vdW-DF-cx run on V5RhPt4 [P4/mmm, tetragonal], Zn_{Pt} (site 1 of 2), 25% Zn-doped finished: density of states N(E) averaged over approximately EF ± 0.4 eV = 0.864 states/eV per atom
PBEsol run on Fe2GeO5(0 1 0) slab [Cmcm, orthorhombic], film thickness 9.8 Å finished: total magnetic moment per atom = 0.96 μB per atom
PBEsol run on Pd5Au [P4/mmm, tetragonal] finished: calculated energy gap = 0.00 eV
PBEsol+DMFT run on Sc2MoAl3 [R-3m], neutral Sc vacancy, 24-atom cell finished: largest local d moment surviving at long times in the paramagnet = 0.188 Bohr magnetons, largest unscreened (instantaneous) d-shell local moment = 1.808 Bohr magnetons
revTPSS run on Ba3Be3As2PH3 [R3, rhombohedral] finished: harmonic mean of the directional hole effective masses = 1.035 m0, mixing energy relative to BaBePH and BaBeAsH in the P3m1 structure = -0.237 meV/atom
HSE12 run on RbCrI3(1 0 0) slab [C2/m, monoclinic], film thickness 13.6 Å (remark: doubtful: the cell's symmetry or starting geometry may have kept it from a lower structure) finished: ionisation energy = 4.83 eV
r2SCAN run on Nb5Te4 [I4/m, tetragonal], Al_{Nb} (7-fold site), 20% Al-doped finished: density of states N(E) averaged over approximately EF ± 0.4 eV = 0.509 states/eV per atom
r2SCAN+D3(BJ) run on Bi3InSe6 [Cm], Hf substituting for Bi (site 1 of 3), 1 in 9 (remark: doubtful) finished: M_tot per cell = 0.996 Bohr magnetons